Calculated properties

We ran HSE06-D3(BJ)//r2SCAN+rVV10 with a CCSD(T) cluster correction on the etch step (*O)2SiF2 + HF(g) + NH3(g) → (*O)SiF3 + *OH + NH3(g) (HF breaking the Si-O back bond, with NH3 as the proton's relay; once the site has reacted with 2 HF) on bare α-quartz SiO2(0001) reconstructed into surface Si–O–Si bridges (simulation box with 1.44 nm² in-plane area) (remark: r2SCAN+rVV10 missed its lab check on barriers; a barrierless path may exist; a higher saddle may lie on the way; the saddle covers only a later part of the step; the saddle covers only part of the step) and found that its reverse barrier (from the adsorbed products) is 0.12 eV.

We ran DFT (r2SCAN) on an O vacancy complexed with a W substitutional on Hf in baddeleyite-type hafnia (oxygen site having 4 hafnium neighbours, mean distance 2.20 Å, excess of spin-up over spin-down worth 1 μB at charge +1 and 2 μB at charge 0) (remark: the host also self-traps holes; from an extrapolated curve; such barriers missed their lab check, and real ones can be far lower) and found that its classical capture barrier from the configuration-coordinate curves (hole capture at charge 0) is 1.70 eV.